DFT results

Compound; Symmetry; Case; Functional; ¹⁷O C_Q [MHz]; net spin within the atom's Voronoi cell [electrons]
monoclinic HfO2; P21/c; La on Hf's site next to Zr on Hf's site, charge 0, spin 1/2, about C1 symmetry, nucleus: O with 1 O at 2.09 Å and 4 Hf at 2.19 to 2.46 Å, 2.09 Å from the atom with the most spin; r²SCAN on HSE06 geometries; -6.47; 0.424